Relaxed structures from a DFT study of a Si vacancy near the interface of SiO2 on 4H-SiC(11-20)

They can include metastable forms and reference structures, such as a clean host or a free molecule. Learned potentials proposed many of the starting structures, and made any amorphous part.

A periodic cell (C80H4O57Si105, charge -2, net moment 2 μB), relaxed in HSE06:
246
Lattice="10.6618 0 0 0 10.0772 0 0.455 0.5969 26.1351" pbc="T T T"
C 8.107 2.116 0.531
Si 2.802 0.151 0.639
C 2.825 2.075 0.591
C 6.418 9.519 0.617
Si 8.12 0.209 0.731
Si 4.574 5.187 0.741
C 4.553 7.076 0.665
C 10.052 7.221 0.747
Si 6.347 7.621 0.677
Si 1.025 2.635 0.784
Si 6.331 2.727 0.773
C 0.937 4.531 0.79
C 6.339 4.597 0.829
Si 9.924 5.351 0.808
C 1.08 9.513 0.758
Si 1.177 7.669 0.907
Si 5.452 0.146 2.172
Si 0.13 0.168 2.239
C 5.462 2.033 2.24
Si 3.699 2.663 2.199
Si 9.022 2.726 2.152
C 3.686 4.549 2.248
C 7.274 7.107 2.224
Si 9.05 7.77 2.248
C 3.676 9.614 2.2
C 9.019 9.656 2.233
C 0.121 2.052 2.263
C 9.03 4.618 2.276
Si 1.914 5.158 2.306
Si 7.252 5.224 2.325
Si 3.722 7.711 2.266
C 1.987 7.029 2.379
C 2.795 2.057 3.738
C 8.133 2.085 3.709
C 6.358 9.613 3.722
Si 2.805 0.166 3.765
Si 8.127 0.193 3.77
Si 1.015 2.675 3.806
Si 6.35 2.678 3.776
C 1.019 4.558 3.823
C 6.351 4.57 3.809
Si 4.581 5.196 3.799
Si 9.913 5.209 3.821
C 4.615 7.097 3.778
C 9.92 7.111 3.784
Si 1.04 7.717 3.838
Si 6.382 7.731 3.777
C 1.031 9.606 3.766
Si 0.133 0.166 5.32
Si 5.47 0.176 5.302
C 0.122 2.055 5.316
C 5.473 2.063 5.276
Si 3.695 2.674 5.308
Si 9.011 2.686 5.296
C 3.689 4.57 5.319
C 9.018 4.575 5.328
Si 7.24 5.2 5.345
C 1.926 7.095 5.349
C 7.257 7.097 5.304
Si 3.704 7.724 5.324
Si 9.023 7.731 5.325
C 3.693 9.612 5.294
C 9.016 9.62 5.295
Si 1.918 5.198 5.353
Si 8.121 0.168 6.847
C 2.779 2.064 6.824
C 8.125 2.059 6.818
C 4.587 7.095 6.842
C 9.917 7.099 6.846
Si 6.362 7.729 6.849
C 1.022 9.612 6.848
C 6.357 9.604 6.825
Si 2.805 0.175 6.853
Si 1.021 2.68 6.862
Si 6.332 2.668 6.88
C 1.02 4.571 6.867
C 6.353 4.57 6.854
Si 4.583 5.197 6.87
Si 9.91 5.204 6.867
Si 1.029 7.725 6.878
C 5.401 2.014 8.254
Si 5.464 0.212 8.384
C 10.795 2.064 8.39
Si 3.726 2.664 8.388
Si 9.002 2.685 8.372
C 3.682 4.566 8.386
C 9.02 4.573 8.382
Si 1.917 5.195 8.409
Si 7.242 5.194 8.389
C 1.914 7.094 8.397
C 7.254 7.103 8.366
Si 3.692 7.726 8.383
Si 9.019 7.725 8.385
C 3.682 9.602 8.377
C 9.013 9.604 8.371
Si 10.783 10.249 8.394
C 8.293 1.995 9.91
C 2.788 2.051 9.907
C 1.021 4.567 9.942
C 6.358 4.752 9.928
Si 4.574 5.178 9.928
Si 9.908 5.196 9.922
C 4.577 7.092 9.896
C 9.917 7.094 9.916
Si 1.025 7.726 9.932
Si 6.358 7.723 9.914
C 1.008 9.618 9.928
C 6.333 9.611 9.92
Si 2.797 10.241 9.919
Si 8.099 10.24 9.914
Si 1.018 2.676 9.953
Si 3.706 2.653 11.447
C 7.282 7.098 11.446
Si 3.698 7.713 11.42
C 3.672 9.587 11.449
C 9.003 9.608 11.45
C 10.762 2.08 11.519
Si 8.972 2.684 11.467
C 3.685 4.552 11.463
C 9.028 4.571 11.457
Si 1.928 5.197 11.476
Si 7.248 5.186 11.471
C 1.921 7.093 11.457
Si 9.041 7.73 11.455
Si 5.44 10.299 11.471
Si 10.769 10.259 11.468
C 5.353 1.997 11.686
C 2.694 2.04 12.922
C 4.649 7.029 12.89
Si 6.385 7.735 12.945
C 8.071 2.037 13.006
Si 6.296 2.667 13.041
C 6.374 4.565 13.026
Si 4.597 5.149 12.992
Si 9.942 5.224 12.962
C 9.95 7.105 13
Si 1.068 7.743 12.999
C 0.995 9.617 13.005
C 6.313 9.603 12.989
Si 2.768 10.243 12.97
Si 8.072 10.219 12.974
Si 0.998 2.718 13.069
C 1.069 4.619 13.052
Si 3.568 2.586 14.42
Si 8.956 2.721 14.438
Si 3.86 7.686 14.375
C 9.027 4.606 14.477
Si 7.27 5.291 14.489
C 7.257 7.15 14.505
C 2.075 7.208 14.524
Si 9.014 7.697 14.513
C 3.717 9.526 14.47
C 8.984 9.55 14.46
Si 10.688 10.216 14.496
C 10.696 2.036 14.599
C 5.361 2.062 14.627
C 3.719 4.498 14.586
Si 1.991 5.323 14.583
Si 5.446 10.241 14.551
H 8.486 9.929 15.358
H 2.859 2.106 15.625
O 4.752 7.273 15.727
O 0.959 5.067 15.821
O 9.695 6.925 15.847
O 3.055 9.487 15.783
O 6.187 9.474 15.827
O 6.421 4.982 15.855
Si 10.013 5.318 15.891
Si 6.284 7.835 15.945
Si 1.786 8.42 15.929
O 0.557 9.469 15.857
O 0.324 2.433 15.99
O 8.438 2.354 15.979
O 5.413 2.672 15.961
Si 4.971 4.269 15.985
Si 9.679 2.828 16.925
O 9.608 4.443 17.215
O 1.669 7.641 17.341
O 4.351 4.646 17.43
O 6.914 7.513 17.427
O 9.683 2.104 18.343
Si 1.718 7.813 18.93
Si 7.147 8.137 18.901
Si 4.546 4.301 18.974
O 8.589 8.889 18.987
O 3.288 8.059 19.245
O 5.846 9.071 19.172
O 4.003 2.834 19.297
O 6.105 4.342 19.377
O 0.612 8.927 19.351
O 3.705 10.455 19.625
O 1.39 6.493 19.824
Si 9.317 2.141 19.901
O 3.735 5.332 19.896
Si 4.393 9.044 19.864
Si 9.822 9.23 19.997
O 7.187 7.094 20.132
O 7.769 2.485 20.158
Si 3.31 1.769 20.251
O 1.721 2.022 20.269
O 9.679 0.685 20.451
O 10.17 3.22 20.743
Si 6.871 3.719 20.653
Si 2.457 5.731 20.782
Si 0.992 3.008 21.318
O 7.728 4.894 21.334
O 1.734 4.436 21.403
O 9.73 8.444 21.398
O 4.573 8.681 21.429
Si 7.167 6.381 21.578
O 3.741 1.795 21.805
O 5.821 3.258 21.767
O 3.011 6.636 22.012
O 5.651 6.398 22.156
Si 4.396 7.394 22.39
Si 5.012 2.224 22.682
O 8.106 7.036 22.715
O 1.023 2.333 22.796
Si 8.991 8.379 22.825
O 5.918 0.949 23.01
O 7.996 9.601 23.142
O 8.095 2.038 23.949
O 4.39 7.896 23.917
Si 7.207 0.681 23.95
O 4.528 2.916 24.042
O 10.13 8.293 23.975
O 10.049 3.779 24.068
Si 0.868 3.15 24.183
O 2.232 4.033 24.358
O 7.609 4.567 24.454
Si 8.657 3.311 24.78
Si 3.642 3.668 25.147
Si 3.96 8.348 25.4
Si 10.302 8.979 25.426
O 6.49 10.479 25.398
O 4.326 5.092 25.549
Si 7.775 5.791 25.535
O 7.451 7.409 25.478
O 0.963 9.956 25.549
O 3.872 9.984 25.495
O 9.146 10.11 25.537
O 0.773 2.456 25.641
H 6.032 2.908 25.722
O 9.384 5.646 25.701
O 2.471 7.746 25.715
H 1.918 5.528 26.057

A periodic cell (C80H4O57Si105, charge -3, net moment 1 μB), relaxed in HSE06:
246
Lattice="10.6618 0 0 0 10.0772 0 0.455 0.5969 26.1351" pbc="T T T"
C 8.106 2.114 0.53
Si 2.801 0.148 0.644
C 2.823 2.073 0.591
C 6.417 9.517 0.619
Si 8.119 0.206 0.736
Si 4.573 5.184 0.746
C 4.552 7.073 0.666
C 10.051 7.218 0.748
Si 6.346 7.618 0.682
Si 1.022 2.633 0.789
Si 6.329 2.725 0.775
C 0.936 4.529 0.792
C 6.338 4.595 0.831
Si 9.923 5.348 0.814
C 1.079 9.51 0.76
Si 1.176 7.667 0.911
Si 5.45 0.143 2.178
Si 0.129 0.165 2.245
C 5.459 2.03 2.235
Si 3.697 2.661 2.204
Si 9.02 2.724 2.16
C 3.685 4.546 2.248
C 7.274 7.104 2.223
C 3.675 9.611 2.2
C 9.018 9.654 2.233
C 0.119 2.049 2.264
C 9.028 4.616 2.279
Si 1.913 5.155 2.313
Si 7.251 5.221 2.333
Si 3.722 7.708 2.272
Si 9.048 7.767 2.255
C 1.986 7.026 2.38
C 2.792 2.054 3.737
C 8.129 2.082 3.708
C 6.356 9.61 3.722
Si 2.804 0.164 3.772
Si 8.124 0.19 3.775
Si 1.012 2.672 3.813
Si 6.346 2.677 3.779
C 1.017 4.555 3.824
C 6.35 4.567 3.811
Si 4.58 5.192 3.807
Si 9.911 5.206 3.83
C 4.615 7.093 3.778
C 9.92 7.108 3.784
Si 1.039 7.714 3.845
Si 6.382 7.728 3.784
C 1.03 9.603 3.767
Si 0.13 0.163 5.326
Si 5.468 0.178 5.312
C 0.114 2.051 5.315
C 5.472 2.062 5.269
Si 3.694 2.671 5.316
Si 9.005 2.683 5.305
C 3.688 4.566 5.319
C 9.016 4.571 5.33
C 1.927 7.092 5.349
C 7.257 7.089 5.3
Si 3.706 7.721 5.333
Si 9.02 7.727 5.331
C 3.692 9.609 5.295
C 9.014 9.617 5.294
Si 1.919 5.194 5.361
Si 7.236 5.193 5.362
C 2.765 2.062 6.819
C 8.12 2.055 6.82
C 4.588 7.089 6.843
C 9.918 7.097 6.844
C 1.02 9.608 6.848
C 6.358 9.592 6.818
Si 2.804 0.176 6.86
Si 8.116 0.164 6.854
Si 1.016 2.679 6.865
Si 6.319 2.66 6.897
C 1.019 4.569 6.868
C 6.353 4.564 6.863
Si 4.588 5.188 6.881
Si 9.907 5.202 6.877
Si 1.028 7.721 6.883
Si 6.367 7.723 6.855
C 5.375 1.973 8.225
Si 5.454 0.201 8.378
C 10.791 2.062 8.39
Si 3.734 2.652 8.386
Si 8.997 2.691 8.376
C 3.691 4.557 8.39
C 9.02 4.574 8.384
Si 1.93 5.187 8.415
Si 7.219 5.182 8.443
C 1.912 7.086 8.396
C 7.262 7.103 8.354
Si 3.691 7.717 8.392
Si 9.013 7.723 8.385
C 3.673 9.588 8.376
C 9.014 9.603 8.371
Si 10.78 10.249 8.397
C 2.786 2.044 9.905
C 8.303 1.985 9.913
C 1.025 4.564 9.941
C 6.376 4.695 9.933
Si 4.643 5.158 9.928
Si 9.908 5.193 9.922
C 4.57 7.085 9.895
C 9.917 7.093 9.915
Si 1.023 7.721 9.931
Si 6.361 7.695 9.914
C 1.006 9.615 9.928
C 6.33 9.595 9.916
Si 2.798 10.235 9.918
Si 8.09 10.231 9.914
Si 1.02 2.674 9.953
Si 3.711 2.65 11.442
Si 7.228 5.182 11.42
Si 3.7 7.706 11.408
C 3.667 9.578 11.448
C 9.007 9.609 11.448
C 10.761 2.081 11.519
Si 8.97 2.694 11.463
C 3.694 4.548 11.459
C 9.03 4.575 11.456
Si 1.941 5.191 11.47
C 1.921 7.088 11.456
C 7.294 7.104 11.458
Si 9.038 7.731 11.455
Si 5.437 10.285 11.469
Si 10.769 10.261 11.465
C 5.336 1.967 11.711
C 2.69 2.041 12.922
C 4.652 7.027 12.886
Si 6.393 7.733 12.938
C 8.071 2.037 13.003
Si 6.295 2.67 13.03
C 1.071 4.62 13.05
C 6.377 4.566 13.017
Si 4.604 5.146 12.979
Si 9.942 5.225 12.952
C 9.954 7.106 13.001
Si 1.069 7.742 12.992
C 0.997 9.617 13.003
C 6.316 9.598 12.991
Si 2.772 10.245 12.964
Si 8.072 10.218 12.966
Si 0.998 2.72 13.064
Si 3.57 2.587 14.412
Si 8.954 2.723 14.431
Si 3.864 7.686 14.365
C 9.03 4.606 14.474
Si 7.268 5.289 14.474
C 7.26 7.148 14.507
C 2.078 7.208 14.521
Si 9.015 7.697 14.506
C 3.72 9.525 14.466
C 8.986 9.55 14.457
Si 5.448 10.245 14.539
Si 10.689 10.216 14.49
C 10.693 2.036 14.596
C 5.362 2.066 14.626
C 3.72 4.499 14.584
Si 1.993 5.322 14.576
H 8.485 9.93 15.354
H 2.863 2.111 15.622
O 4.751 7.276 15.726
O 0.961 5.071 15.819
O 9.697 6.927 15.849
O 3.057 9.49 15.781
O 6.185 9.478 15.825
O 6.424 4.982 15.851
Si 10.014 5.321 15.881
Si 6.284 7.839 15.933
Si 1.789 8.423 15.915
O 0.559 9.472 15.856
O 0.324 2.432 15.991
O 8.437 2.359 15.979
O 5.411 2.672 15.969
Si 4.974 4.269 15.973
Si 9.679 2.835 16.916
O 9.613 4.449 17.214
O 1.674 7.649 17.338
O 4.357 4.65 17.427
O 6.907 7.521 17.427
O 9.68 2.114 18.34
Si 1.721 7.815 18.922
Si 7.145 8.144 18.895
Si 4.551 4.3 18.965
O 8.588 8.894 18.991
O 5.848 9.081 19.182
O 4.02 2.829 19.295
O 3.292 8.054 19.251
O 6.108 4.348 19.381
O 0.616 8.928 19.355
O 3.692 10.452 19.628
O 1.392 6.494 19.818
Si 9.319 2.147 19.895
O 3.734 5.321 19.896
Si 4.392 9.046 19.866
Si 9.824 9.235 19.996
O 7.186 7.1 20.129
Si 3.314 1.773 20.249
O 7.772 2.489 20.165
O 1.728 2.037 20.267
O 9.685 0.692 20.447
O 10.171 3.225 20.743
Si 6.873 3.724 20.656
Si 2.458 5.734 20.777
Si 0.993 3.016 21.319
O 7.729 4.9 21.335
O 1.728 4.447 21.407
O 9.734 8.452 21.4
O 4.572 8.688 21.433
Si 7.167 6.388 21.574
O 3.746 1.796 21.802
O 5.824 3.263 21.772
O 3.013 6.64 22.006
O 5.652 6.404 22.153
Si 4.396 7.399 22.391
Si 5.015 2.228 22.685
O 8.107 7.043 22.709
O 1.025 2.338 22.795
Si 8.992 8.385 22.826
O 5.921 0.953 23.011
O 7.996 9.607 23.139
O 8.097 2.042 23.948
O 4.386 7.897 23.918
Si 7.21 0.684 23.955
O 4.524 2.918 24.041
O 10.129 8.296 23.976
O 10.049 3.779 24.066
Si 0.868 3.152 24.185
O 2.233 4.035 24.356
O 7.612 4.57 24.454
Si 8.658 3.313 24.787
Si 3.64 3.667 25.153
Si 3.959 8.346 25.406
Si 10.299 8.978 25.432
O 6.49 10.478 25.398
O 4.326 5.091 25.549
Si 7.774 5.79 25.542
O 7.449 7.408 25.477
O 3.87 9.983 25.495
O 9.141 10.11 25.535
O 0.773 2.457 25.639
O 0.958 9.957 25.55
H 6.037 2.914 25.716
O 9.383 5.644 25.704
O 2.468 7.747 25.714
H 1.916 5.528 26.06

A periodic cell (C80H4O57Si105, charge -4), relaxed in HSE06:
246
Lattice="10.6618 0 0 0 10.0772 0 0.455 0.5969 26.1351" pbc="T T T"
C 8.107 2.114 0.528
Si 2.802 0.147 0.648
C 2.822 2.073 0.589
C 6.418 9.517 0.62
Si 8.12 0.205 0.739
Si 4.573 5.183 0.75
C 4.553 7.073 0.665
C 10.051 7.218 0.747
Si 6.348 7.618 0.686
Si 1.022 2.632 0.792
Si 6.33 2.724 0.777
C 0.936 4.528 0.791
C 6.339 4.595 0.832
Si 9.922 5.346 0.819
C 1.08 9.51 0.759
Si 1.176 7.666 0.914
Si 5.451 0.143 2.183
Si 0.13 0.164 2.249
C 5.459 2.029 2.232
Si 3.697 2.66 2.208
Si 9.021 2.723 2.166
C 3.685 4.545 2.247
C 7.274 7.103 2.222
C 3.675 9.611 2.199
C 9.019 9.652 2.231
C 0.119 2.048 2.261
C 9.028 4.615 2.279
Si 1.913 5.154 2.317
Si 7.251 5.221 2.338
Si 3.722 7.708 2.277
Si 9.049 7.766 2.26
C 1.986 7.025 2.378
C 2.792 2.053 3.733
C 8.129 2.08 3.705
C 6.357 9.609 3.721
Si 2.805 0.164 3.777
Si 8.124 0.189 3.781
Si 1.012 2.671 3.817
Si 6.348 2.675 3.782
C 1.017 4.554 3.823
C 6.35 4.566 3.81
Si 4.581 5.191 3.812
Si 9.91 5.204 3.837
C 4.616 7.093 3.777
C 9.92 7.106 3.783
Si 1.038 7.714 3.849
Si 6.382 7.728 3.79
C 1.031 9.602 3.765
Si 0.128 0.163 5.333
Si 5.469 0.18 5.322
C 0.112 2.05 5.309
C 5.475 2.062 5.265
Si 3.699 2.67 5.32
Si 9.002 2.679 5.319
C 3.688 4.566 5.317
C 9.014 4.568 5.33
C 1.927 7.092 5.348
C 7.256 7.087 5.299
Si 3.705 7.722 5.339
Si 9.02 7.725 5.337
C 3.692 9.609 5.294
C 9.013 9.614 5.291
Si 1.918 5.194 5.365
Si 7.235 5.19 5.37
C 2.763 2.064 6.806
C 8.123 2.051 6.825
C 4.587 7.088 6.843
C 9.917 7.09 6.842
C 1.02 9.608 6.846
C 6.358 9.59 6.819
Si 2.803 0.18 6.864
Si 8.116 0.165 6.864
Si 1.019 2.679 6.863
Si 6.326 2.655 6.911
C 1.017 4.57 6.864
C 6.351 4.561 6.864
Si 4.588 5.187 6.887
Si 9.902 5.194 6.888
Si 1.023 7.722 6.886
Si 6.367 7.723 6.861
C 5.35 1.966 8.206
Si 5.455 0.201 8.39
C 0.148 2.068 8.371
Si 3.726 2.652 8.384
Si 8.991 2.657 8.434
C 3.683 4.558 8.387
C 9.018 4.563 8.387
Si 1.923 5.186 8.416
C 1.907 7.086 8.395
C 7.262 7.098 8.352
Si 3.685 7.721 8.395
Si 9.01 7.726 8.386
C 3.67 9.589 8.376
C 9.014 9.595 8.364
Si 10.77 10.261 8.401
Si 7.219 5.173 8.451
C 2.784 2.045 9.906
C 8.301 1.978 9.912
C 1.022 4.563 9.941
C 6.355 4.711 9.932
Si 4.635 5.165 9.928
Si 9.901 5.188 9.922
C 4.561 7.09 9.893
C 9.914 7.091 9.914
Si 1.016 7.725 9.93
Si 6.359 7.699 9.913
C 1.001 9.617 9.928
C 6.34 9.591 9.915
Si 2.792 10.236 9.918
Si 8.109 10.288 9.915
Si 1.012 2.668 9.954
Si 3.707 2.648 11.444
Si 8.966 2.658 11.406
Si 7.228 5.172 11.411
Si 3.695 7.709 11.405
C 3.665 9.578 11.447
C 10.776 2.087 11.54
C 3.688 4.548 11.459
C 9.028 4.564 11.451
Si 1.936 5.19 11.468
C 1.917 7.088 11.454
C 7.293 7.097 11.457
Si 9.035 7.734 11.453
C 9.005 9.6 11.453
Si 5.442 10.284 11.458
Si 10.758 10.272 11.463
C 5.318 1.958 11.731
C 2.692 2.042 12.932
Si 9.937 5.216 12.94
C 4.651 7.026 12.883
Si 6.394 7.732 12.929
C 8.074 2.03 12.997
Si 6.303 2.664 13.023
C 6.376 4.562 13.016
Si 4.605 5.144 12.973
C 9.954 7.098 13.001
Si 1.064 7.743 12.987
C 0.998 9.617 13.004
C 6.317 9.593 12.989
Si 2.772 10.248 12.961
Si 8.074 10.216 12.959
Si 1.002 2.718 13.066
C 1.071 4.62 13.052
Si 3.578 2.584 14.411
Si 8.952 2.716 14.417
Si 3.865 7.686 14.359
C 9.029 4.602 14.472
Si 7.268 5.286 14.466
C 7.26 7.146 14.504
C 2.078 7.208 14.519
Si 9.015 7.696 14.499
C 3.724 9.525 14.463
C 8.986 9.547 14.459
Si 5.451 10.248 14.528
Si 10.688 10.215 14.486
C 10.693 2.035 14.599
C 5.368 2.067 14.628
C 3.721 4.5 14.585
Si 1.991 5.321 14.57
H 8.486 9.926 15.356
H 2.874 2.117 15.628
O 4.75 7.277 15.726
O 0.961 5.072 15.82
O 3.059 9.491 15.782
O 6.184 9.478 15.825
O 6.426 4.985 15.851
Si 10.013 5.32 15.872
O 9.693 6.926 15.851
Si 6.283 7.84 15.92
Si 1.79 8.426 15.904
O 0.559 9.473 15.86
O 0.324 2.427 15.999
O 8.435 2.359 15.976
O 5.416 2.673 15.979
Si 4.978 4.268 15.964
Si 9.675 2.838 16.906
O 9.614 4.451 17.213
O 1.679 7.655 17.336
O 4.362 4.653 17.427
O 6.902 7.526 17.427
O 9.67 2.12 18.339
Si 1.724 7.816 18.914
Si 7.145 8.147 18.887
Si 4.558 4.3 18.958
O 8.589 8.898 18.994
O 5.851 9.088 19.19
O 4.034 2.826 19.297
O 3.295 8.05 19.256
O 6.112 4.35 19.385
O 0.62 8.928 19.36
O 3.685 10.45 19.628
O 1.396 6.495 19.814
Si 9.319 2.151 19.891
O 3.737 5.314 19.898
Si 4.393 9.048 19.865
Si 9.828 9.238 19.994
O 7.187 7.103 20.125
Si 3.319 1.775 20.247
O 7.773 2.488 20.179
O 1.734 2.047 20.266
O 9.692 0.696 20.445
O 10.173 3.227 20.741
Si 6.874 3.726 20.66
Si 2.462 5.736 20.772
Si 0.994 3.021 21.318
O 7.73 4.905 21.337
O 1.727 4.453 21.408
O 9.738 8.459 21.401
O 4.57 8.693 21.434
Si 7.168 6.394 21.57
O 3.752 1.794 21.8
O 5.823 3.27 21.776
O 3.015 6.642 22.002
O 5.653 6.41 22.151
Si 4.396 7.403 22.392
Si 5.017 2.23 22.687
O 8.108 7.05 22.704
O 1.028 2.342 22.793
Si 8.995 8.39 22.826
O 5.927 0.957 23.011
O 7.997 9.612 23.134
O 8.1 2.046 23.945
O 4.384 7.898 23.918
Si 7.215 0.688 23.959
O 4.52 2.918 24.04
O 10.129 8.299 23.975
O 10.05 3.78 24.063
Si 0.87 3.156 24.186
O 2.236 4.038 24.352
O 7.615 4.573 24.452
Si 8.66 3.315 24.792
Si 3.64 3.667 25.158
Si 3.959 8.347 25.41
Si 10.298 8.979 25.437
O 6.492 10.479 25.396
O 4.328 5.091 25.546
Si 7.775 5.79 25.547
O 7.45 7.408 25.475
O 0.956 9.959 25.549
O 3.87 9.984 25.493
O 9.138 10.11 25.531
O 0.775 2.458 25.636
H 6.041 2.92 25.713
O 9.385 5.643 25.704
O 2.467 7.748 25.712
H 1.917 5.528 26.06
